Calculations on orthorhombic RbAgSe$_4$ [P2$_1$2$_1$2$_1$] with r2SCAN+rVV10 yield a shear modulus of 11 GPa and an E-modulus of 28 GPa.

With r2SCAN meta-GGA, we obtain for tetragonal Th$_4$PdAg [I422] a shear modulus of 23 GPa and an E-modulus of 62 GPa.

With r2SCAN meta-GGA, we obtain for orthorhombic Pd$_4$Au$_3$ [Immm] a shear modulus of 35 GPa and an E-modulus of 99 GPa.

Calculations on MoSi2-type Au2Al [I4/mmm] with r2SCAN meta-GGA yield a shear modulus of 30 GPa and an E-modulus of 85 GPa.

With r2SCAN meta-GGA, we obtain for Nd4Pt3Ga16 [P4/mmm] a shear modulus of 50 GPa and an E-modulus of 127 GPa.

With r2SCAN+rVV10, we obtain for trigonal Ge$_3$TeSe$_2$ [P3m1] a shear modulus of 27 GPa and an E-modulus of 67 GPa.

Calculations on triclinic LiV$_4$O$_{10}$ [P1] with r2SCAN+U yield a shear modulus of 20 GPa and an E-modulus of 48 GPa.

With r2SCAN+rVV10, we obtain for orthorhombic Y$_2$ZrN [Immm] a shear modulus of 31 GPa and an E-modulus of 82 GPa.